First-principles data

Within GW (G0W0 from PBE), NbS2Cl2 in C2/m, No. 12 (uniaxial strain ε = -2.4% along [100]) is found to have a theoretical band gap of 2.56 eV. In the lab, unstrained NbS2Cl2 (C2/m) shows a band gap of 1.89 eV (single crystal, 298 K, indirect, optical absorption).